When a substitutional vanadium impurity at the Ga site in cubic GaAs (charge -1, spin 3/2, about C3v symmetry) is calculated with PBEsol on HSE06 geometries, the total arsenic spin population is 0.15 electrons, the total gallium spin population is 0.34 electrons and the total vanadium spin population is 2.50 electrons.